Computed values

| crystal | symmetry | system | method | remark | result |
|---|---|---|---|---|---|
| CuAs₂O₆ | P1̄ | - | DFT (PBEsol) | doubtful | electron band mass 5.65 mₑ |
| Mg₃Pt₂Sn₄ | C2/m | - | r2SCAN meta-GGA | - | density of electronic states g(E) within roughly 0.2 eV on either side of the Fermi level 0.324 states/eV per atom |
| MgHg₂STe₂ | Cm | 1.5 GPa | r2SCAN meta-GGA | - | atomic volume 30.3 Å³/atom |
| CaIn₂O₄ | Fd3̄m | - | HSE06 hybrid DFT | - | a-axis length 9.283 Å; crystallographic density Dx 5.542 g cm⁻³; mean NN distance 2.202 Å |
| Co2Al2Sn | P-3m1 | - | r2SCAN meta-GGA | - | E_f -0.20 eV atom⁻¹ |
| Zr₂S₂SeTe | Cm | 1 GPa | rev-vdW-DF2 | - | density of electronic states g(E) within roughly 0.2 eV on either side of the Fermi level 0.124 states/eV per atom |
| Mg₄HgSe₅ | R3̄m | in the Mg₄HgS₅ lattice | HSE06 hybrid DFT | - | calculated electronic band gap 1.05 eV |
| Cr₃MnSe₈ | R3̄m | - | r2SCAN-L | - | calculated electronic band gap 0.00 eV |
| Rb₃MnO₄ | I4̄2m | - | SevenNet-0+D3(BJ) (machine-learned potential) | - | atomic volume 20.8 Å³/atom |
| BaZnGeS4 | P21/m | - | r2SCAN meta-GGA | - | atomic volume 25.1 Å³/atom |
| Al₂PoTe₂ | Imm2 | - | HSE06 hybrid DFT | - | crystallographic density Dx 5.156 g cm⁻³; mean NN distance 2.647 Å; a-axis length 4.201 Å; lattice constant b 12.86 Å; c lattice constant 6.176 Å; average distance from the Po site to its 2 nearest neighbors 2.635 Å |
| ZrB₂C | R3̄m | - | MACE-MPA-0 (machine-learned potential) | - | elastic constant C44 34.11 GPa; Poisson's ratio from the Hill-averaged bulk and shear moduli 0.331; polycrystalline P-wave velocity 8.066 km/s; transverse acoustic velocity vT in polycrystalline form 4.052 km/s; elastic Debye temperature θD 624.1 K |